- β-Ga2O3 (C2/m), N on O's site next to a vacancy of Ga, charge -1, spin 1/2, on the Ga site with 4 O at a mean 1.84 Å and the O site with 3 Ga at a mean 1.87 Å, about C1 symmetry: HSE06 (remark: this charge is never the stable one) net spin on all the Ga atoms 0.02 electrons, net spin on all the N atoms 0.67 electrons, net spin on all the O atoms 0.31 electrons
- wurtzite gallium nitride (No. 186), Ga_N, charge 0, spin 1, about C3v symmetry: DD-PBE0 on HSE06 geometries net spin on all the Ga atoms 1.33 electrons, net spin on all the N atoms 0.67 electrons
- IGZO (InGaZnO₄) (No. 10), Ir_Ga, Ga and Zn ordered in rows, charge +1, spin 1/2, about Cs symmetry: PBEsol on HSE06 geometries net spin on all the Ga atoms 0.03 electrons, net spin on all the In atoms 0.00 electrons, net spin on all the Ir atoms 0.58 electrons, net spin on all the O atoms 0.37 electrons, net spin on all the Zn atoms 0.02 electrons
- cubic gallium phosphide, Vac_Ga, charge -2, spin 1/2, about C3v symmetry: DD-PBE0 on HSE06 geometries net spin on all the Ga atoms 0.09 electrons, net spin on all the P atoms 0.91 electrons